DFT results

| formula | symmetry | case | functional | remark | result |
|---|---|---|---|---|---|
| orthorhombic ordered Sn0.5Si0.5O2 | P222_1 | - | rigid-ion Morse (force field) | - | lowest optical-branch frequency at the BZ center (negative for an imaginary mode) -77.11 cm⁻¹ |
| hexagonal MgSn | P-6m2 | at the lattice parameters of InSn | r2SCAN | - | calculated band gap 0.0 eV |
| Sc6O | P-31m | at 2 GPa | PBEsol | without LO-TO splitting | highest Γ-point phonon frequency 393 cm⁻¹ |
| CdBe5S4Te2 | P3m1 | - | SevenNet-0 (machine-learned potential) | - | formation energy from the elements -0.6 eV per atom |
| orthorhombic LaYSe3 | Pnma | - | HSE06 | doubtful: it includes the strain energy of another functional's geometry | formation energy from the elements -2.2 eV per atom |
| alpha-KrF2 | I4/mmm | - | HSE06+D3 | - | calculated band gap 5.4 eV |
| La2ScSbTe6 | Cm | - | MACE-MPA-0+D3(BJ) (machine-learned potential) | without LO-TO splitting | highest Γ-point phonon frequency 204 cm⁻¹ |
| orthorhombic V5Pt | Cmmm | - | MACE-MPA-0 (machine-learned potential) | without LO-TO splitting | highest Γ-point phonon frequency 260 cm⁻¹ |